DFT results

Calculations on the gas-phase reaction InMe2(dmp) + HF → InMe2F + NMe2Pr (dmp: 3-dimethylaminopropyl) with transition-state theory on PBE0-D3(BJ) (remark: not checked against measurements; the barrier from the reactants' complex may be much higher) yield a log10 of the reaction frequency per molecule (s⁻¹) in 100 Pa of co-reactant at 200 °C of 0.6, a log10 of the reaction frequency per molecule (s⁻¹) in 100 Pa of co-reactant at 300 °C of 0.9 and a log10 of the reaction frequency per molecule (s⁻¹) in 100 Pa of co-reactant at 400 °C of 1.2.
With transition-state theory on ωB97M-V//PBE0-D3(BJ), we obtain for the gas-phase reaction WO2Cl2 + HF → WO2FCl + HCl (remark: not checked against measurements; the barrier from the reactants' complex may be much higher) a log10 of the reaction frequency per molecule (s⁻¹) in 100 Pa of co-reactant at 200 °C of -1.9, a log10 of the reaction frequency per molecule (s⁻¹) in 100 Pa of co-reactant at 300 °C of -1.1 and a log10 of the reaction frequency per molecule (s⁻¹) in 100 Pa of co-reactant at 400 °C of -0.5.
With transition-state theory on CCSD(T)//PBE0-D3(BJ), we obtain for the gas-phase reaction MoF6 + H2 → MoHF5 + HF (remark: not checked against measurements) a log10 of the reaction frequency per molecule (s⁻¹) in 100 Pa of co-reactant at 200 °C of -14.3, a log10 of the reaction frequency per molecule (s⁻¹) in 100 Pa of co-reactant at 300 °C of -11.0 and a log10 of the reaction frequency per molecule (s⁻¹) in 100 Pa of co-reactant at 400 °C of -8.7.
Calculations on the gas-phase reaction TiF4 + H2S → TiF3(SH) + HF with transition-state theory on CCSD(T)//PBE0-D3(BJ) (remark: not checked against measurements; the barrier from the reactants' complex may be much higher) yield a log10 of the reaction frequency per molecule (s⁻¹) in 100 Pa of co-reactant at 200 °C of -6.1, a log10 of the reaction frequency per molecule (s⁻¹) in 100 Pa of co-reactant at 300 °C of -4.4 and a log10 of the reaction frequency per molecule (s⁻¹) in 100 Pa of co-reactant at 400 °C of -3.3.
With transition-state theory on ωB97M-V//PBE0-D3(BJ), we obtain for the gas-phase reaction Mo(NMe2)6 + H2O → Mo(NMe2)5(OH) + HNMe2 (remark: not checked against measurements; the barrier from the reactants' complex may be much higher) a log10 of the reaction frequency per molecule (s⁻¹) in 100 Pa of co-reactant at 200 °C of -19.1, a log10 of the reaction frequency per molecule (s⁻¹) in 100 Pa of co-reactant at 300 °C of -15.4 and a log10 of the reaction frequency per molecule (s⁻¹) in 100 Pa of co-reactant at 400 °C of -12.7.
With transition-state theory on ωB97M(2)//PBE0-D3(BJ), we obtain for the gas-phase reaction Ga(NEt2)3 + NH3 → Ga(NH2)(NEt2)2 + HNEt2 (remark: not checked against measurements; the reactants first form a complex; the barrier from the reactants' complex may be much higher) a log10 of the reaction frequency per molecule (s⁻¹) in 100 Pa of co-reactant at 200 °C of 1.5, a log10 of the reaction frequency per molecule (s⁻¹) in 100 Pa of co-reactant at 300 °C of 1.5 and a log10 of the reaction frequency per molecule (s⁻¹) in 100 Pa of co-reactant at 400 °C of 1.6.
Calculations on the gas-phase reaction Ir(allyl)(cod) + NH3 → Ir(NH2)(cod) + propene (cod: 1,5-cyclooctadiene) with transition-state theory on ωB97M(2)//PBE0-D3(BJ) (remark: not checked against measurements; the saddle lies below the separated products; a species has a lower, rearranged form; the barrier from the reactants' complex may be much higher) yield a log10 of the reaction frequency per molecule (s⁻¹) in 100 Pa of co-reactant at 200 °C of -5.1, a log10 of the reaction frequency per molecule (s⁻¹) in 100 Pa of co-reactant at 300 °C of -3.9 and a log10 of the reaction frequency per molecule (s⁻¹) in 100 Pa of co-reactant at 400 °C of -3.0.
Calculations on the gas-phase reaction SiMe2(OMe)2 + H2O → SiMe2(OH)(OMe) + MeOH with transition-state theory on r2SCAN-D4//PBE0-D3(BJ) (remark: not checked against measurements; the barrier from the reactants' complex may be much higher) yield a log10 of the reaction frequency per molecule (s⁻¹) in 100 Pa of co-reactant at 200 °C of -9.2, a log10 of the reaction frequency per molecule (s⁻¹) in 100 Pa of co-reactant at 300 °C of -7.3 and a log10 of the reaction frequency per molecule (s⁻¹) in 100 Pa of co-reactant at 400 °C of -5.9.
With transition-state theory on PBE0-D3(BJ), we obtain for the gas-phase reaction InBr3 + H2S → InBr2(SH) + HBr (remark: not checked against measurements; the saddle lies below the separated products; the barrier from the reactants' complex may be much higher) a log10 of the reaction frequency per molecule (s⁻¹) in 100 Pa of co-reactant at 200 °C of 1.9, a log10 of the reaction frequency per molecule (s⁻¹) in 100 Pa of co-reactant at 300 °C of 2.1 and a log10 of the reaction frequency per molecule (s⁻¹) in 100 Pa of co-reactant at 400 °C of 2.2.
Calculations on the gas-phase reaction Cu(hfac)2 + H2 → CuH(hfac) + Hhfac (hfac: hexafluoroacetylacetonato) with transition-state theory on r2SCAN-D4//PBE0-D3(BJ) (remark: not checked against measurements; the saddle lies below the separated products; oxidative addition wasn't searched) yield a log10 of the reaction frequency per molecule (s⁻¹) in 100 Pa of co-reactant at 200 °C of -7.8, a log10 of the reaction frequency per molecule (s⁻¹) in 100 Pa of co-reactant at 300 °C of -5.6 and a log10 of the reaction frequency per molecule (s⁻¹) in 100 Pa of co-reactant at 400 °C of -4.1.
With transition-state theory on r2SCAN-D4//PBE0-D3(BJ), we obtain for the gas-phase reaction AlHMe2 + HF → AlHMeF + CH4 (remark: not checked against measurements; the reactants first form a complex; the barrier from the reactants' complex may be much higher; at the collision or kT/h limit) a log10 of the reaction frequency per molecule (s⁻¹) in 100 Pa of co-reactant at 200 °C of 7.0.
With transition-state theory on r2SCAN-D4//PBE0-D3(BJ), we obtain for the gas-phase reaction Pt(Me-amd)2 + H2O → Pt(OH)(Me-amd) + HMe-amd (Me-amd: N,N'-dimethylacetamidinato) (remark: not checked against measurements; the saddle lies below the separated products; the barrier from the reactants' complex may be much higher) a log10 of the reaction frequency per molecule (s⁻¹) in 100 Pa of co-reactant at 200 °C of -5.5, a log10 of the reaction frequency per molecule (s⁻¹) in 100 Pa of co-reactant at 300 °C of -3.3 and a log10 of the reaction frequency per molecule (s⁻¹) in 100 Pa of co-reactant at 400 °C of -2.4.
Calculations on the gas-phase reaction MoF5 + NH3 → MoF4(NH2) + HF with transition-state theory on ωB97M-V//PBE0-D3(BJ) (remark: not checked against measurements; the reactants first form a complex; the barrier from the reactants' complex may be much higher) yield a log10 of the reaction frequency per molecule (s⁻¹) in 100 Pa of co-reactant at 200 °C of 1.9, a log10 of the reaction frequency per molecule (s⁻¹) in 100 Pa of co-reactant at 300 °C of 1.9 and a log10 of the reaction frequency per molecule (s⁻¹) in 100 Pa of co-reactant at 400 °C of 2.0.
With transition-state theory on ωB97M(2)//PBE0-D3(BJ), we obtain for the gas-phase reaction W(NtBu)2(NMe2)2 + SiH4 → W(NtBu)2H(NMe2) + SiH3(NMe2) (remark: not checked against measurements; a lower saddle may have been missed) a log10 of the reaction frequency per molecule (s⁻¹) in 100 Pa of co-reactant at 200 °C of -4.4, a log10 of the reaction frequency per molecule (s⁻¹) in 100 Pa of co-reactant at 300 °C of -3.4 and a log10 of the reaction frequency per molecule (s⁻¹) in 100 Pa of co-reactant at 400 °C of -2.7.
With transition-state theory on PBE0-D3(BJ), we obtain for the gas-phase reaction As(OEt)3 + NH3 → As(NH2)(OEt)2 + EtOH (remark: not checked against measurements; the barrier from the reactants' complex may be much higher) a log10 of the reaction frequency per molecule (s⁻¹) in 100 Pa of co-reactant at 200 °C of -7.1, a log10 of the reaction frequency per molecule (s⁻¹) in 100 Pa of co-reactant at 300 °C of -5.5 and a log10 of the reaction frequency per molecule (s⁻¹) in 100 Pa of co-reactant at 400 °C of -4.4.
With transition-state theory on CCSD(T)//ωB97M-V, we obtain for the gas-phase reaction RhF3 + SiH4 → RhHF2 + SiH3F (remark: not checked against measurements; the program warned about an electronic state; a large T1 diagnostic; the reactants first form a complex; oxidative addition wasn't searched; at the collision or kT/h limit) a log10 of the reaction frequency per molecule (s⁻¹) in 100 Pa of co-reactant at 400 °C of 6.8.
Calculations on the gas-phase reaction In(OtBu)3 + H2O → In(OH)(OtBu)2 + tBuOH with transition-state theory on ωB97M-V//PBE0-D3(BJ) (remark: not checked against measurements; the saddle lies below the separated products; the reactants first form a complex; the barrier from the reactants' complex may be much higher) yield a log10 of the reaction frequency per molecule (s⁻¹) in 100 Pa of co-reactant at 400 °C of 6.5.
Calculations on the gas-phase reaction Pt(MeCp)Me3 + SiH4 → Pt(MeCp)HMe2 + SiH3Me with transition-state theory on ωB97M(2)//PBE0-D3(BJ) (remark: not checked against measurements; oxidative addition wasn't searched) yield a log10 of the reaction frequency per molecule (s⁻¹) in 100 Pa of co-reactant at 200 °C of -18.4, a log10 of the reaction frequency per molecule (s⁻¹) in 100 Pa of co-reactant at 300 °C of -14.9 and a log10 of the reaction frequency per molecule (s⁻¹) in 100 Pa of co-reactant at 400 °C of -12.4.
Calculations on the gas-phase reaction CrO2Cl2 + HF → CrO2FCl + HCl with transition-state theory on PBE0-D3(BJ) (remark: not checked against measurements; the barrier from the reactants' complex may be much higher) yield a log10 of the reaction frequency per molecule (s⁻¹) in 100 Pa of co-reactant at 200 °C of -5.2, a log10 of the reaction frequency per molecule (s⁻¹) in 100 Pa of co-reactant at 300 °C of -3.8 and a log10 of the reaction frequency per molecule (s⁻¹) in 100 Pa of co-reactant at 400 °C of -2.8.
Calculations on the gas-phase reaction FeCp2 + HF → FeCpF + CpH with transition-state theory on ωB97M-V//PBE0-D3(BJ) (remark: not checked against measurements; unsure, as CCSD(T) disagrees; spin-contaminated; the products need a change of spin; the barrier from the reactants' complex may be much higher) yield a log10 of the reaction frequency per molecule (s⁻¹) in 100 Pa of co-reactant at 200 °C of -12.9, a log10 of the reaction frequency per molecule (s⁻¹) in 100 Pa of co-reactant at 300 °C of -9.8 and a log10 of the reaction frequency per molecule (s⁻¹) in 100 Pa of co-reactant at 400 °C of -7.6.
With transition-state theory on ωB97M-V//PBE0-D3(BJ), we obtain for the gas-phase reaction B(OEt)3 + H2O → B(OH)(OEt)2 + EtOH (remark: not checked against measurements; the barrier from the reactants' complex may be much higher) a log10 of the reaction frequency per molecule (s⁻¹) in 100 Pa of co-reactant at 200 °C of -8.0, a log10 of the reaction frequency per molecule (s⁻¹) in 100 Pa of co-reactant at 300 °C of -6.2 and a log10 of the reaction frequency per molecule (s⁻¹) in 100 Pa of co-reactant at 400 °C of -4.9.
Calculations on the gas-phase reaction Te(OMe)2 + NH3 → Te(NH2)(OMe) + MeOH with transition-state theory on ωB97M(2)//PBE0-D3(BJ) (remark: not checked against measurements; the barrier from the reactants' complex may be much higher) yield a log10 of the reaction frequency per molecule (s⁻¹) in 100 Pa of co-reactant at 200 °C of -6.6, a log10 of the reaction frequency per molecule (s⁻¹) in 100 Pa of co-reactant at 300 °C of -5.1 and a log10 of the reaction frequency per molecule (s⁻¹) in 100 Pa of co-reactant at 400 °C of -3.9.
With transition-state theory on r2SCAN-D4//PBE0-D3(BJ), we obtain for the gas-phase reaction SeCl2 + NH3 → SeCl(NH2) + HCl (remark: not checked against measurements; the saddle lies below the separated products; the barrier from the reactants' complex may be much higher) a log10 of the reaction frequency per molecule (s⁻¹) in 100 Pa of co-reactant at 200 °C of 2.6, a log10 of the reaction frequency per molecule (s⁻¹) in 100 Pa of co-reactant at 300 °C of 2.6 and a log10 of the reaction frequency per molecule (s⁻¹) in 100 Pa of co-reactant at 400 °C of 2.6.
Calculations on the gas-phase reaction Ge(OtBu)4 + NH3 → Ge(NH2)(OtBu)3 + tBuOH with transition-state theory on PBE0-D3(BJ) (remark: not checked against measurements; the barrier from the reactants' complex may be much higher) yield a log10 of the reaction frequency per molecule (s⁻¹) in 100 Pa of co-reactant at 200 °C of -9.2, a log10 of the reaction frequency per molecule (s⁻¹) in 100 Pa of co-reactant at 300 °C of -7.1 and a log10 of the reaction frequency per molecule (s⁻¹) in 100 Pa of co-reactant at 400 °C of -5.6.